Relaxed structures from a DFT study of these cases:
- an As dangling bond (backed by one Al, one Ga and one In) with added O near the interface of Al2O3 on As-terminated In0.5Ga0.5As(001)
- an As dangling bond (backed by one Al, one Ga and one In) near the interface of Al2O3 on As-terminated In0.5Ga0.5As(001)

They can include metastable forms and reference structures, such as a clean host or a free molecule. Learned potentials proposed many of the starting structures, and made any amorphous part.

A periodic cell (Al58As56Ga24H3In24O82, charge +1), relaxed in r2SCAN:
247
Lattice="11.849 0 0 0 11.7451 0 -0.5169 -0.4714 31.2563" pbc="T T T"
As 3.463 3.97 0.043
O 5.156 3.169 0.078
As 8.34 1.805 0.331
As 8.249 7.745 0.283
As 2.055 1.88 0.352
As 10.777 4.855 0.431
As 0.886 6.427 0.49
As 3.584 9.566 0.589
As 9.831 9.616 0.629
In 5.922 8.775 1.48
Ga 3.109 11.704 1.717
In 6.324 2.562 1.822
In 11.807 2.853 1.776
Ga 8.781 11.632 1.792
Ga 9.177 5.964 1.919
In 0.106 8.576 1.885
Ga 2.804 5.526 1.972
As 4.36 7.147 3.053
As 10.294 1.274 3.238
As 4.454 1.367 3.242
As 7.616 4.414 3.159
As 7.41 10.135 3.227
As 1.597 10.269 3.209
As 1.525 4.125 3.468
As 10.342 7.327 3.529
Ga 8.92 2.845 4.647
Ga 2.981 8.671 4.578
In 5.892 5.731 4.669
Ga 3.029 2.751 4.8
Ga 8.813 8.75 4.789
In -0.015 11.589 4.797
In 5.913 11.601 4.798
In 0.012 5.713 4.905
As 7.542 1.383 6.149
As 1.626 1.294 6.222
As 10.2 4.236 6.242
As 4.357 4.263 6.203
As 7.448 7.221 6.173
As 1.648 7.272 6.17
As 4.284 10.098 6.165
As 10.197 10.171 6.244
Ga 2.957 5.751 7.625
Ga 8.853 -0.083 7.664
In -0.004 2.771 7.673
In 5.929 2.781 7.685
Ga 8.807 5.75 7.65
In -0.027 8.668 7.67
In 5.875 8.672 7.687
Ga 2.943 11.556 7.683
As 4.303 1.305 9.128
As 10.216 1.337 9.128
As 1.566 4.305 9.087
As 7.464 4.303 9.145
As 4.276 7.184 9.12
As 10.18 7.206 9.111
As 7.474 10.188 9.106
As 1.554 10.134 9.15
Ga 2.912 2.812 10.546
In -0.061 -0.139 10.608
In 5.892 -0.14 10.643
Ga 8.848 2.822 10.561
In -0.103 5.699 10.577
In 5.822 5.727 10.632
Ga 2.895 8.618 10.587
Ga 8.819 8.713 10.581
As 1.505 1.404 12.011
As 7.48 1.414 12.048
As 1.471 7.174 12.028
As 7.419 7.241 12.028
As 4.295 10.056 12.021
As 4.228 4.238 12.09
As 10.185 4.217 12.079
As 10.185 10.165 12.074
Ga 2.89 -0.154 13.318
Ga 8.752 5.719 13.428
Ga 8.859 -0.017 13.507
Ga 2.758 5.668 13.505
In -0.093 8.645 13.537
In -0.073 2.787 13.629
In 5.886 2.832 13.586
In 5.852 8.634 13.628
As 4.211 1.249 14.808
As 1.508 10.264 14.826
As 4.085 7.116 14.945
As 10.053 7.145 14.898
As 7.502 10.278 14.907
As 7.388 4.433 15.064
As 10.2 1.351 15.164
As 1.461 4.257 15.164
Ga 8.865 8.789 16.337
Ga 2.91 8.856 16.277
In 5.695 -0.206 16.369
Ga 2.833 2.517 16.418
Ga 8.756 2.946 16.473
In -0.263 5.78 16.517
In -0.032 -0.236 16.623
In 5.573 5.708 16.597
As 0.824 7.973 17.511
As 6.641 7.972 17.494
H 8.462 0.35 17.746
As 7.353 1.384 17.746
As 2.156 0.594 17.805
As 4.587 3.507 17.784
As 4.727 9.604 17.862
As 10.716 9.466 17.952
As 9.977 4.522 18.238
H 1.172 7.704 18.961
Al 2.969 3.944 19.412
O 9.567 -0.279 19.727
O 1.364 4.646 19.724
O 6.85 5.869 19.804
Al -0.215 3.738 19.858
Al 6.895 7.828 19.887
O -0.062 1.951 19.954
Al 8.602 5.694 19.972
Al 1.521 1.061 20.079
Al 7.421 1.74 20.17
O 6.903 9.597 20.179
O 4.466 0.362 20.297
O 8.735 7.47 20.392
Al 10.354 1.018 20.487
O 9.089 2.309 20.533
O 3.775 5.15 20.542
Al 8.28 10.659 20.509
Al 5.571 10.812 20.557
Al 4.459 1.974 20.739
O 2.689 2.507 20.66
O 6.066 2.793 20.703
Al 5.437 5.724 20.843
O 7.071 0.161 20.909
Al 2.08 5.829 21.005
O 5.413 7.495 21.028
O 1.054 -0.098 21.282
O 2.583 7.522 21.321
O 0.333 6.384 21.547
O 11.089 3.869 21.58
O 8.691 4.946 21.608
Al 9.779 8.245 21.654
O 11.474 8.904 21.777
Al 4.101 8.313 21.914
O 9.052 9.864 21.888
Al 9.282 3.31 22.017
O 4.68 10.026 21.957
O 10.43 0.682 22.271
Al 1.026 7.881 22.263
O 6.183 5.122 22.39
Al 0.56 10.41 22.354
O 4.359 2.654 22.479
Al 6.126 3.322 22.454
O 1.937 4.78 22.484
Al 0.131 5 22.614
O 7.744 2.551 22.674
Al 2.638 3.186 22.659
Al 7.864 5.881 22.92
O 1.89 9.416 22.938
O 9.223 7.161 22.988
O 1.152 2.442 23.228
Al 9.651 10.848 23.228
Al 11.358 1.802 23.288
Al 4.709 10.971 23.522
O 4.057 7.692 23.619
O 5.806 0.732 23.717
O 10.07 2.977 23.672
O 11.319 10.629 23.836
O 8.403 0.047 24.046
Al 7.366 1.49 24.044
O 1.168 7.353 23.973
O 3.439 0.482 24.087
O 7.017 7.049 24.194
O 6.037 3.131 24.307
O 11.325 5.245 24.293
O 6.048 9.999 24.329
Al 4.544 1.913 24.4
O 8.232 4.84 24.403
Al 2.575 8.532 24.424
O 8.965 9.446 24.518
O 3.121 3.248 24.568
Al 8.717 7.725 24.609
Al 5.324 7.162 24.717
O 3.682 9.941 24.779
O -0.024 1.25 24.892
Al 9.894 4.269 24.883
Al 7.618 10.447 24.938
Al 1.439 2.316 25.122
Al 6.581 4.599 25.116
O 4.995 5.465 25.209
Al 0.627 6.283 25.236
Al -0.236 -0.371 25.422
Al 2.905 -0.378 25.647
Al 3.455 4.611 25.689
O 7.724 1.631 25.877
O 2.207 5.783 25.888
Al 5.228 9.806 25.937
O 9.445 7.036 25.993
O 1.216 10.596 26.048
O 0.759 3.545 26.143
O 2.336 1.216 26.225
O 4.841 1.941 26.235
O 2.359 8.28 26.189
O 5.257 8.046 26.262
O 9.715 3.442 26.435
O 10.256 0.104 26.508
Al 9.366 1.657 26.616
O 7.018 10.174 26.567
O 0.18 7.159 26.749
O 6.672 4.095 26.791
O 4.328 11.073 26.808
Al 6.41 2.321 26.862
Al 0.95 9.06 27.021
O 3.404 3.847 27.317
Al 3.368 2.03 27.418
Al 2.095 6.869 27.419
Al 10.263 7.758 27.358
O 11.031 9.407 27.395
Al 0.9 3.631 27.846
Al 5.074 7.603 27.993
Al 10.538 10.997 28.102
O 3.735 6.457 28.189
Al 7.627 9.981 28.211
Al 9.525 3.699 28.276
O 8.497 8.425 28.277
O 9.145 1.948 28.362
Al 6.592 4.887 28.372
O 1.761 2.205 28.479
O 1.502 5.313 28.535
O 6.498 6.642 28.459
O 1.686 8.376 28.544
O 6.68 2.104 28.596
O 11.2 4.076 28.645
Al 4.612 11.21 28.566
O 4.552 9.14 28.702
O 8.888 11.122 28.703
O 4.278 1.326 28.808
O 8.315 4.911 28.798
O 10.284 6.716 28.84
O 0.027 -0.137 28.914
Al 3.442 4.808 28.853
O 6.411 11.145 28.94
Al 8.369 6.828 29.116
O 2.799 11.052 29.064
Al 7.801 0.775 29.233
O 5.179 4.213 29.206
Al 1.513 0.605 29.297
Al -0.211 5.663 29.394
Al 2.897 9.306 29.457
Al 5.314 2.451 29.715
H 9.629 9.439 30.441

A periodic cell (Al58As56Ga24H3In24O82, charge -1), relaxed in r2SCAN:
247
Lattice="11.849 0 0 0 11.7451 0 -0.5169 -0.4714 31.2563" pbc="T T T"
O 5.051 3.361 0.027
As 8.238 7.71 0.281
As 8.145 1.839 0.358
As 10.706 4.709 0.423
As 2.042 1.521 0.491
As 0.765 6.35 0.477
As 3.533 9.265 0.507
As 9.775 9.618 0.668
In 5.875 8.701 1.494
Ga 2.807 11.327 1.634
In 0.037 2.682 1.657
In 5.996 2.547 1.782
Ga 8.691 11.646 1.804
Ga 2.875 5.641 1.851
Ga 9.11 5.825 1.896
In -0.011 8.45 1.905
As 7.482 4.303 3.127
As 4.267 1.141 3.17
As 10.246 1.268 3.205
As 4.345 7.163 3.169
As 7.364 10.089 3.23
As 1.568 4.111 3.313
As 1.503 10.039 3.312
As 10.239 7.192 3.542
Ga 8.837 2.778 4.61
Ga 2.974 2.67 4.683
In 5.845 5.657 4.687
Ga 2.94 8.572 4.688
In 11.753 11.532 4.746
In 0.021 5.588 4.812
Ga 8.759 8.681 4.777
In 5.835 11.567 4.764
As 7.484 1.311 6.146
As 1.564 1.241 6.173
As 4.284 4.163 6.179
As 10.155 4.182 6.196
As 1.574 7.149 6.208
As 7.401 7.159 6.187
As 4.245 10.063 6.204
As 10.147 10.106 6.237
In -0.061 2.709 7.622
Ga 2.905 5.646 7.624
Ga 8.785 5.696 7.626
Ga 8.801 11.598 7.648
In 5.874 2.724 7.658
In -0.076 8.6 7.653
In 5.83 8.613 7.687
Ga 2.887 11.528 7.662
As 4.25 1.264 9.131
As 10.171 1.284 9.114
As 1.508 4.217 9.092
As 7.426 4.246 9.124
As 4.224 7.114 9.114
As 10.136 7.155 9.12
As 1.506 10.082 9.136
As 7.431 10.129 9.115
Ga 8.81 2.774 10.541
Ga 2.867 2.757 10.552
In -0.136 5.645 10.561
In 5.792 5.676 10.61
Ga 2.855 8.569 10.566
Ga 8.779 8.662 10.581
In -0.099 11.56 10.586
In 5.848 11.562 10.626
As 1.464 1.349 12.02
As 7.443 1.372 12.041
As 1.436 7.125 12.022
As 7.379 7.191 12.032
As 4.254 10.013 12.013
As 4.194 4.197 12.088
As 10.148 4.17 12.073
As 10.149 10.127 12.071
Ga 2.86 -0.196 13.32
Ga 8.724 5.675 13.419
Ga 8.828 -0.049 13.497
Ga 2.733 5.631 13.5
In -0.121 8.609 13.518
In -0.104 2.751 13.624
In 5.86 2.798 13.577
In 5.817 8.604 13.615
As 4.189 1.216 14.807
As 1.473 10.223 14.825
As 4.053 7.088 14.943
As 10.025 7.113 14.886
As 7.472 10.251 14.903
As 7.366 4.398 15.066
As 10.17 1.32 15.169
As 1.436 4.22 15.163
Ga 2.889 8.834 16.274
Ga 8.836 8.758 16.321
In 5.678 -0.227 16.377
Ga 2.82 2.486 16.423
Ga 8.734 2.917 16.482
In 11.567 5.759 16.501
In 5.555 5.692 16.584
In -0.055 11.483 16.62
As 0.795 7.951 17.514
As 6.619 7.957 17.493
H 8.444 0.333 17.772
As 2.134 0.559 17.802
As 7.336 1.368 17.778
As 4.579 3.504 17.77
As 10.683 9.44 17.94
As 4.699 9.581 17.859
As 9.976 4.525 18.249
H 1.123 7.667 18.966
Al 2.99 3.967 19.414
O 9.616 -0.231 19.737
O 1.389 4.684 19.724
O 6.873 5.902 19.808
Al -0.191 3.784 19.869
Al 6.919 7.866 19.882
O -0.034 1.999 19.955
Al 8.624 5.725 19.976
Al 1.541 1.095 20.07
Al 7.446 1.772 20.204
O 6.939 9.644 20.157
O 4.526 0.391 20.299
O 8.758 7.506 20.387
Al 10.39 1.069 20.507
O 9.114 2.35 20.547
O 3.803 5.189 20.526
Al 8.328 10.695 20.504
O 2.716 2.515 20.592
Al 5.63 10.857 20.605
O 6.078 2.815 20.716
Al 4.465 2.002 20.752
Al 5.459 5.765 20.845
O 7.126 0.19 20.952
Al 2.112 5.867 21
O 5.443 7.54 21.027
O 1.076 -0.055 21.284
O 2.621 7.561 21.309
O 0.366 6.424 21.541
O 11.117 3.917 21.591
O 8.716 4.985 21.611
Al 9.816 8.28 21.649
O -0.338 8.944 21.772
Al 4.133 8.359 21.92
O 9.095 9.902 21.881
Al 9.311 3.351 22.036
O 4.725 10.069 21.979
O 10.469 0.744 22.288
Al 1.068 7.924 22.252
O 6.202 5.158 22.385
Al 0.592 10.453 22.363
O 4.356 2.712 22.475
Al 6.135 3.358 22.462
O 1.972 4.831 22.486
Al 0.163 5.048 22.624
O 7.766 2.597 22.676
Al 2.675 3.265 22.78
Al 7.886 5.92 22.92
O 1.935 9.46 22.923
O 9.255 7.201 22.979
Al 9.677 10.886 23.235
Al 11.391 1.851 23.331
O 1.179 2.511 23.282
O 4.094 7.733 23.617
Al 4.739 11.025 23.551
O 5.825 0.795 23.72
O 10.097 3.028 23.691
O 11.348 10.675 23.835
O 1.215 7.393 23.949
O 8.426 0.097 24.031
O 3.468 0.538 24.117
Al 7.391 1.54 24.055
O 7.038 7.103 24.156
O 6.054 3.177 24.302
O 11.365 5.287 24.303
O 6.092 10.075 24.345
O 8.258 4.884 24.399
Al 2.614 8.581 24.425
Al 4.574 1.96 24.459
O 8.991 9.496 24.501
O 3.166 3.308 24.616
Al 8.73 7.776 24.592
Al 5.354 7.194 24.722
O 3.723 9.991 24.784
O 0.014 1.282 24.926
Al 9.923 4.323 24.911
Al 7.663 10.51 24.957
Al 6.617 4.625 25.127
Al 1.462 2.352 25.202
O 5.039 5.502 25.239
Al 0.675 6.342 25.231
Al -0.217 -0.345 25.444
Al 2.94 -0.332 25.681
Al 3.495 4.655 25.78
O 7.748 1.675 25.878
O 2.243 5.83 25.875
O 9.432 7.075 25.976
Al 5.276 9.857 25.954
O 1.259 10.624 26.01
O 0.817 3.584 26.218
O 5.321 8.098 26.245
O 2.403 8.314 26.173
O 2.392 1.264 26.273
O 4.869 2.025 26.273
O 10.224 0.13 26.466
O 9.76 3.483 26.453
Al 9.39 1.708 26.633
O 7.07 10.222 26.578
O 0.177 7.266 26.672
O 6.76 4.117 26.78
O 4.379 11.125 26.817
Al 6.447 2.354 26.903
Al 0.968 9.09 26.99
Al 10.278 7.816 27.319
O 11.036 9.468 27.33
O 3.412 3.919 27.418
Al 2.146 6.909 27.43
Al 3.386 2.083 27.519
Al 1.015 3.71 27.929
Al 5.15 7.649 27.979
O 3.815 6.51 28.129
Al 10.555 11.043 28.07
Al 7.666 10.02 28.231
Al 9.617 3.719 28.333
Al 6.713 4.928 28.347
O 8.539 8.474 28.271
O 9.217 1.973 28.382
O 6.577 6.68 28.415
O 1.451 5.489 28.47
O 1.713 8.429 28.506
O 6.753 2.105 28.605
O 1.812 2.225 28.559
Al 4.655 11.258 28.591
O 0.114 -0.097 28.727
O 11.274 4.114 28.693
O 4.61 9.175 28.681
O 8.931 11.158 28.73
O 4.365 1.359 28.837
O 8.416 4.963 28.78
O 10.328 6.786 28.802
Al 3.661 4.929 28.975
O 6.453 11.157 28.959
Al 8.433 6.876 29.118
O 2.867 11.074 29.095
O 5.354 4.221 29.168
Al 7.838 0.798 29.272
Al 1.526 0.603 29.391
Al -0.158 5.753 29.352
Al 2.943 9.32 29.443
Al 5.4 2.477 29.793
H 9.646 9.414 30.49
As 2.883 3.904 31.101

A periodic cell (Al58As56Ga24H3In24O82, net moment 1 μB), relaxed in r2SCAN:
247
Lattice="11.849 0 0 0 11.7451 0 -0.5169 -0.4714 31.2563" pbc="T T T"
O 5.137 3.291 0.033
As 1.831 1.496 0.345
As 8.244 7.666 0.287
As 8.33 1.795 0.378
As 10.712 4.721 0.397
As 0.787 6.334 0.446
As 3.626 9.402 0.597
As 9.799 9.562 0.654
In 5.951 8.677 1.52
In 11.788 2.735 1.733
Ga 2.956 11.499 1.672
In 6.204 2.523 1.761
Ga 8.768 11.59 1.807
Ga 2.838 5.543 1.858
Ga 9.139 5.853 1.897
In 0.05 8.459 1.874
As 4.35 1.254 3.149
As 7.554 4.32 3.149
As 4.35 7.104 3.102
As 1.546 10.111 3.24
As 7.401 10.086 3.244
As 10.268 1.221 3.263
As 1.548 4.084 3.352
As 10.294 7.218 3.526
Ga 8.87 2.773 4.64
Ga 2.961 8.583 4.612
Ga 2.995 2.687 4.72
In 5.865 5.65 4.675
In 5.847 11.562 4.744
In 0.017 5.605 4.839
Ga 8.794 8.676 4.783
In -0.042 11.509 4.784
As 7.487 1.311 6.137
As 1.601 1.24 6.188
As 4.312 4.176 6.187
As 10.177 4.178 6.215
As 1.608 7.173 6.172
As 7.42 7.156 6.173
As 4.256 10.054 6.165
As 10.172 10.098 6.246
In -0.033 2.708 7.639
Ga 2.925 5.67 7.616
Ga 8.794 5.693 7.632
Ga 8.814 11.597 7.644
In 5.892 2.72 7.672
In -0.048 8.593 7.658
In 5.848 8.619 7.67
Ga 2.915 11.514 7.665
As 4.271 1.254 9.131
As 10.182 1.282 9.108
As 1.531 4.234 9.083
As 7.439 4.247 9.127
As 4.245 7.127 9.105
As 10.154 7.149 9.114
As 1.527 10.08 9.134
As 7.443 10.13 9.104
Ga 2.883 2.76 10.544
Ga 8.824 2.773 10.544
In -0.123 5.644 10.569
In 5.802 5.68 10.61
Ga 2.873 8.569 10.571
Ga 8.794 8.662 10.574
In -0.087 11.557 10.583
In 5.866 11.556 10.635
As 1.473 1.353 12.007
As 7.456 1.371 12.042
As 1.449 7.127 12.022
As 7.391 7.193 12.023
As 4.268 10.011 12.018
As 4.204 4.198 12.08
As 10.158 4.169 12.074
As 10.16 10.125 12.064
Ga 2.866 -0.193 13.315
Ga 8.731 5.68 13.42
Ga 8.841 -0.053 13.499
Ga 2.742 5.628 13.501
In -0.113 8.611 13.521
In -0.094 2.746 13.624
In 5.866 2.798 13.574
In 5.83 8.595 13.62
As 4.19 1.221 14.802
As 1.482 10.227 14.824
As 4.066 7.079 14.948
As 10.031 7.117 14.886
As 7.483 10.244 14.9
As 7.367 4.399 15.061
As 10.181 1.316 15.168
As 1.442 4.219 15.161
Ga 2.895 8.829 16.271
Ga 8.845 8.759 16.332
In 5.679 -0.232 16.36
Ga 2.817 2.483 16.422
Ga 8.737 2.918 16.473
In 11.569 5.757 16.501
In 5.568 5.689 16.601
In -0.045 11.48 16.627
As 0.806 7.947 17.512
As 6.622 7.962 17.503
H 8.44 0.326 17.75
As 2.147 0.56 17.811
As 7.333 1.361 17.751
As 4.564 3.492 17.791
As 4.699 9.589 17.855
As 10.695 9.437 17.951
As 9.959 4.526 18.234
H 1.147 7.669 18.962
Al 2.964 3.982 19.416
O 9.577 -0.251 19.727
O 1.358 4.684 19.712
Al -0.208 3.754 19.839
O 6.843 5.913 19.816
O -0.042 1.965 19.941
Al 6.886 7.865 19.901
Al 8.599 5.733 19.969
Al 1.537 1.068 20.084
Al 7.428 1.762 20.173
O 6.903 9.635 20.18
O 4.487 0.393 20.289
O 8.734 7.509 20.399
Al 10.363 1.054 20.479
O 9.096 2.343 20.502
O 3.769 5.201 20.53
Al 8.29 10.69 20.514
O 2.694 2.534 20.647
Al 5.581 10.847 20.59
Al 4.472 2.015 20.705
O 6.08 2.833 20.677
O 7.084 0.19 20.931
Al 5.43 5.772 20.855
Al 2.071 5.883 20.998
O 5.406 7.539 21.057
O 1.095 -0.096 21.293
O 2.577 7.559 21.377
O 0.323 6.431 21.539
O 11.095 3.881 21.558
O 8.7 4.984 21.6
Al 9.795 8.279 21.661
O 11.484 8.929 21.846
O 9.073 9.904 21.89
Al 9.281 3.338 21.992
Al 4.094 8.342 21.978
O 4.676 10.062 21.976
O 10.451 0.748 22.259
Al 6.141 3.36 22.432
O 6.191 5.16 22.384
Al 1.022 7.877 22.37
Al 0.586 10.432 22.382
O 4.382 2.696 22.452
O 1.92 4.799 22.451
O 7.747 2.568 22.634
Al 0.116 5.036 22.577
Al 2.666 3.231 22.653
Al 7.874 5.932 22.914
O 9.247 7.195 22.986
O 1.856 9.413 23.04
O 1.19 2.457 23.237
Al 9.67 10.889 23.236
Al 11.362 1.871 23.293
Al 4.731 11.005 23.539
O 10.04 3.01 23.643
O 5.831 0.769 23.74
O 4.053 7.735 23.68
O 11.353 10.77 23.84
O 8.421 0.091 24.039
Al 7.388 1.537 24.042
O 1.193 7.265 24.047
O 3.475 0.543 24.052
O 11.344 5.209 24.249
O 7.041 7.117 24.173
O 6.078 3.164 24.284
O 6.067 10.036 24.337
Al 4.576 1.975 24.401
O 8.252 4.883 24.381
O 3.177 3.358 24.544
Al 2.522 8.554 24.538
O 8.986 9.496 24.517
Al 8.739 7.772 24.605
Al 5.353 7.204 24.738
O 3.685 9.991 24.809
Al 9.9 4.298 24.86
Al 7.635 10.498 24.949
O -0.076 1.461 24.976
Al 1.465 2.475 25.11
Al 6.639 4.61 25.119
O 5.098 5.498 25.243
Al 0.785 6.008 25.281
Al -0.192 -0.212 25.405
Al 2.945 -0.256 25.608
Al 3.56 4.667 25.746
O 7.761 1.662 25.882
O 2.473 5.984 25.884
Al 5.236 9.873 25.949
O 9.448 7.041 25.977
O 1.28 10.84 26.016
O 0.91 3.848 26.08
O 2.399 1.38 26.151
O 4.874 2.055 26.242
O 5.258 8.112 26.262
O 2.146 8.504 26.296
O 9.783 3.464 26.414
O 10.265 0.103 26.492
Al 9.408 1.688 26.619
O 7.021 10.271 26.578
O 6.772 4.103 26.776
O 0.236 6.739 26.81
O 4.354 11.184 26.795
Al 6.457 2.35 26.887
Al 10.558 7.578 27.189
O 11.082 9.292 27.251
Al 3.383 2.102 27.432
O 3.359 3.913 27.385
Al 2.074 7.03 27.421
Al 1.069 9.599 27.351
Al 1.032 3.747 27.844
Al 5.15 7.66 27.997
Al 10.512 10.847 27.989
O 3.756 6.604 28.218
Al 9.604 3.755 28.272
Al 6.676 4.913 28.346
Al 7.583 10.084 28.253
O 9.213 2.001 28.365
O 1.68 2.156 28.419
O 6.544 6.651 28.397
O 8.311 8.55 28.443
O 0.307 11.163 28.509
O 6.729 2.17 28.624
O 11.281 4.155 28.588
O 1.582 5.395 28.582
Al 4.652 11.294 28.558
O 1.703 8.478 28.651
O 4.657 9.223 28.69
O 8.939 11.18 28.697
O 4.294 1.399 28.799
O 8.395 4.967 28.761
O 10.303 6.81 28.798
Al 3.494 4.968 28.933
O 6.434 11.281 28.953
O 5.245 4.275 29.137
Al 8.393 6.915 29.07
O 2.875 11.05 29.059
Al 1.504 0.523 29.242
Al 7.862 0.856 29.263
Al -0.143 5.763 29.302
Al 3.029 9.304 29.524
Al 5.324 2.546 29.701
H 9.589 9.386 30.464
As 2.931 3.71 31.147

A periodic cell (Al58As56Ga24H3In24O82, charge -1), relaxed in r2SCAN:
247
Lattice="11.849 0 0 0 11.7451 0 -0.5169 -0.4714 31.2563" pbc="T T T"
As 0.956 0.7 0.237
As 3.691 4.094 0.244
As 7.964 2.016 0.275
As 8.156 7.703 0.274
As 10.676 4.796 0.421
As 0.751 6.4 0.534
As 3.493 9.376 0.635
As 9.64 9.665 0.665
In 5.796 8.632 1.52
In 11.793 2.699 1.579
Ga 2.712 11.489 1.625
In 5.715 3.109 1.697
Ga 8.502 11.712 1.754
Ga 9.057 5.911 1.891
In 11.769 8.547 1.859
Ga 2.653 5.455 2.018
As 4.158 1.33 3.03
As 10.086 1.32 3.134
As 4.191 7.087 3.141
As 7.466 4.395 3.166
As 7.234 10.112 3.207
As 1.433 10.104 3.292
As 1.313 4.016 3.431
As 10.176 7.29 3.525
Ga 8.723 2.78 4.605
Ga 2.831 8.579 4.638
In 5.655 11.63 4.635
Ga 2.851 2.656 4.71
In 5.745 5.688 4.697
In 11.612 11.563 4.672
In 11.68 5.63 4.847
Ga 8.654 8.729 4.765
As 7.329 1.317 6.093
As 4.137 10.099 6.139
As 1.429 1.231 6.164
As 4.182 4.173 6.17
As 10.011 4.187 6.22
As 1.476 7.158 6.178
As 7.303 7.199 6.182
As 10.048 10.146 6.217
In 5.773 2.739 7.649
In 11.696 2.738 7.615
Ga 2.815 5.67 7.606
Ga 8.666 5.72 7.633
In 11.68 8.626 7.62
Ga 2.773 11.525 7.635
Ga 8.682 11.629 7.611
In 5.731 8.674 7.652
As 4.151 1.266 9.105
As 10.068 1.303 9.086
As 1.427 4.239 9.079
As 7.322 4.259 9.123
As 4.142 7.15 9.082
As 10.052 7.176 9.099
As 1.415 10.087 9.123
As 7.343 10.156 9.1
Ga 2.791 2.772 10.533
Ga 8.73 2.794 10.528
In 11.636 5.674 10.546
In 5.764 -0.157 10.612
In 5.702 5.711 10.594
Ga 2.777 8.585 10.553
Ga 8.701 8.685 10.561
In 11.662 11.584 10.558
As 1.391 1.36 11.998
As 7.374 1.386 12.029
As 1.369 7.138 12.014
As 7.311 7.207 12.016
As 4.184 10.027 11.998
As 4.125 4.213 12.07
As 10.083 4.186 12.055
As 10.081 10.142 12.054
Ga 2.798 -0.177 13.306
Ga 8.667 5.693 13.404
Ga 8.768 -0.035 13.485
Ga 2.676 5.646 13.49
In -0.181 8.632 13.507
In -0.16 2.772 13.607
In 5.805 2.824 13.563
In 5.759 8.627 13.601
As 4.145 1.231 14.789
As 1.426 10.234 14.816
As 4.007 7.103 14.932
As 9.973 7.127 14.874
As 7.42 10.263 14.896
As 1.39 4.231 15.15
As 7.326 4.411 15.058
As 10.128 1.329 15.153
Ga 8.787 8.768 16.314
Ga 2.855 8.852 16.268
In 5.63 -0.211 16.374
Ga 2.792 2.507 16.411
Ga 8.7 2.922 16.47
In 11.53 5.778 16.483
In -0.087 -0.245 16.615
In 5.524 5.718 16.571
As 0.759 7.967 17.504
As 6.585 7.972 17.508
As 4.569 3.522 17.743
H 8.421 0.328 17.752
As 2.122 0.565 17.777
As 7.315 1.368 17.777
As 10.643 9.453 17.926
As 4.665 9.594 17.862
As 9.983 4.526 18.249
H 1.078 7.672 18.956
Al 3.019 3.981 19.422
O 9.637 -0.207 19.734
O 1.418 4.7 19.735
O 6.891 5.924 19.821
O 0.007 2.003 19.946
Al -0.156 3.787 19.855
Al 6.931 7.878 19.9
Al 8.644 5.74 19.977
Al 1.583 1.096 20.058
Al 7.472 1.779 20.204
O 6.962 9.656 20.167
O 4.557 0.39 20.312
O 8.784 7.518 20.396
Al 10.42 1.092 20.496
O 9.142 2.369 20.524
O 3.832 5.2 20.538
Al 8.361 10.703 20.503
O 2.76 2.516 20.573
Al 5.662 10.864 20.636
O 6.103 2.826 20.712
Al 4.497 2.002 20.761
Al 5.484 5.784 20.868
O 7.161 0.198 20.964
Al 2.144 5.88 21.017
O 5.467 7.555 21.072
O 1.15 -0.067 21.273
O 2.653 7.56 21.376
O 11.157 3.904 21.582
O 8.752 4.997 21.61
O 0.397 6.435 21.565
Al 9.863 8.281 21.652
O -0.288 8.942 21.815
O 9.147 9.907 21.871
Al 9.345 3.36 22.02
Al 4.157 8.36 21.998
O 4.762 10.074 22.012
O 10.519 0.786 22.275
Al 1.101 7.906 22.345
O 6.242 5.168 22.395
Al 0.666 10.451 22.359
O 4.399 2.715 22.484
Al 6.178 3.369 22.463
O 1.995 4.819 22.49
O 7.803 2.598 22.648
Al 0.189 5.043 22.609
Al 2.732 3.281 22.82
Al 7.928 5.938 22.927
O 9.311 7.2 22.983
O 1.964 9.448 22.997
Al 9.746 10.889 23.216
Al 11.428 1.889 23.338
O 1.255 2.478 23.319
Al 4.809 11.023 23.575
O 5.898 0.799 23.729
O 10.113 3.042 23.678
O 4.117 7.749 23.698
O 11.423 10.756 23.809
O 8.492 0.079 24.009
Al 7.478 1.53 24.024
O 1.24 7.357 24.038
O 3.549 0.555 24.117
O 7.101 7.124 24.18
O 6.118 3.188 24.307
O 11.439 5.222 24.291
O 8.311 4.894 24.398
O 6.162 10.075 24.364
Al 4.649 1.977 24.459
Al 2.595 8.608 24.541
O 9.073 9.489 24.509
O 3.248 3.343 24.634
Al 8.813 7.768 24.609
Al 5.413 7.213 24.764
O 3.787 10.001 24.831
Al 9.967 4.334 24.909
O -0.018 1.413 25.003
Al 7.742 10.504 24.966
Al 6.691 4.632 25.143
Al 1.524 2.407 25.23
O 5.141 5.514 25.274
Al 0.812 6.155 25.268
Al -0.128 -0.27 25.399
Al 3.038 -0.27 25.672
O 7.888 1.687 25.826
Al 3.613 4.665 25.832
O 2.458 5.922 25.873
O 1.37 10.767 25.923
O 9.538 7.014 25.961
Al 5.349 9.883 25.979
O 0.965 3.696 26.238
O 2.482 1.33 26.28
O 4.951 2.011 26.276
O 5.383 8.13 26.284
O 2.245 8.463 26.294
O 10.318 0.064 26.476
O 9.863 3.483 26.453
Al 9.525 1.692 26.612
O 7.142 10.283 26.595
Al 6.559 2.331 26.826
O 6.829 4.094 26.785
O 0.278 6.785 26.818
O 4.438 11.133 26.865
Al 10.582 7.58 27.236
O 11.146 9.283 27.255
Al 1.149 9.573 27.33
Al 2.126 6.986 27.446
O 3.497 3.904 27.473
Al 3.495 2.075 27.561
Al 1.128 3.712 27.972
Al 5.235 7.643 28.012
Al 10.637 10.852 27.993
O 3.856 6.568 28.099
Al 9.716 3.72 28.326
Al 7.707 10.028 28.267
O 9.391 1.947 28.377
Al 6.766 4.838 28.392
O 6.592 6.579 28.429
O 8.411 8.466 28.375
O 0.477 11.16 28.362
O 6.906 2.021 28.485
O 1.848 2.151 28.595
O 1.636 5.404 28.599
O 1.776 8.461 28.64
Al 4.758 11.224 28.64
O 11.373 4.113 28.706
O 9.063 11.125 28.729
O 8.482 4.923 28.777
O 10.372 6.772 28.83
O 4.711 9.168 28.76
O 4.461 1.333 28.887
Al 3.7 5.017 28.971
O 6.552 11.166 29.015
Al 8.458 6.861 29.106
Al 8.014 0.811 29.249
O 5.431 4.071 29.228
O 2.978 11.041 29.166
Al 1.565 0.483 29.351
Al -0.06 5.747 29.375
Al 3.067 9.277 29.573
Al 5.641 2.344 29.765
H 9.52 9.414 30.485
O 3.55 5.198 30.675
